CHCCH* → CHC* + CH* over the Si-terminated (011) facet of PtSi (b < a < c) by rev-vdW-DF2 (remark: not checked against measurements; the surface itself rearranges) => energy of reaction with all species adsorbed separately 1.72 eV
Ru (0001), bare, reaction Al(iBu)3 → AlC4H9* + C4H9* + C4H9* (in which further bonds part too; Al(iBu)3 = triisobutylaluminium), 1.57 nm² cell by rev-vdW-DF2//r2SCAN+rVV10 (remark: not checked against measurements; other bonds change too) => energy change from isolated reactants to adsorbed products, surface annealed -3.48 eV
surface reaction C₂H₅(ads) + O(ads) → CH₃CH(ads) + OH(ads) on Mo(111) by r2SCAN+rVV10//rev-vdW-DF2 (remark: not checked against measurements) => energy of reaction with all species adsorbed separately 0.66 eV
amorphous SiO₂ with 4.1 OH per 100 Å² of surface, reaction [C2H3O2]* + MoO2Br2 → Br* + [C2H3O2]MoO2Br at a full inhibitor layer of acetic acid (bound by AcOH + OH* → C2H3O2* + H2O; 3.4 per nm²), 1.45 nm² cell by optB88-vdW//r2SCAN+rVV10 (remark: not checked against measurements; one patch of a glass that a learned potential made; the slab has a lower form) => reaction energy including product desorption, relative to the separated reactants 0.79 eV
splitting of chemisorbed Si₃H₈ into adsorbed SiH₃SiHSiH₃ and a hydrogen adatom on Si-terminated Mo₃Si(110) by RPBE//rev-vdW-DF2 (remark: not checked against measurements; an adsorbate has partly split) => energy of reaction with all species adsorbed separately -0.27 eV
amorphous MoO₃ surface bearing 4.1 OH groups per square nanometer, a model of the native oxide on Mo metal, reaction [C6H6N]* + HfCl4 → Cl* + [C6H6N]HfCl3 at a full inhibitor layer of aniline (bound by aniline + OH* → C6H6N* + H2O; 2.7 per nm²), 1.46 nm² cell by rev-vdW-DF2//r2SCAN+rVV10 (remark: not checked against measurements; one patch of a glass that a learned potential made) => reaction energy including product desorption, relative to the separated reactants 0.58 eV
surface reaction CH₂CHCH(CH₂)O(ads) + O(ads) → CH₂CH(O)CHCH(ads) + OH(ads) on Ir(111) by optB88-vdW//rev-vdW-DF2 (remark: not checked against measurements) => energy of reaction with all species adsorbed separately 0.43 eV
surface reaction Rh(cyclo[C(CH₂)CHCHCHCH])(chd)(ads) → Rh(chd)(ads) + cyclo[C(CH₂)CHCHCHCH](ads) on Rh(111), chd: 1,3-cyclohexadiene by rev-vdW-DF2 (remark: this method puts whole depositions too far uphill) => energy of reaction with all species adsorbed separately -0.29 eV
MoN(CO)₂* dissociation to MoN(CO)* + CO* on β-Mo₂N(001) (Mo/N termination) by RPBE//rev-vdW-DF2 (remark: this method puts whole depositions too far uphill) => energy of reaction with all species adsorbed separately 0.00 eV
clean TiN(100), etch step *NH2 + *NH → *N + NH3(g) (NH3 forming from NH2 and a neighbouring NH; once the site has reacted with 3 HCl), 1.16 nm² cell by r2SCAN+rVV10 (remark: not checked against measurements; the initial surface has a lower form; the initial surface may have a lower form) => ΔE_rxn (to separated products) -0.22 eV